DFT results

Task: estimate the LDA (VWN) result for HfNCl in R-3m, No. 166.
Answer: calculated VBM–CBM gap 2.07 eV
In experiments on it, the band gap is 3.5 eV (β, indirect, approximate).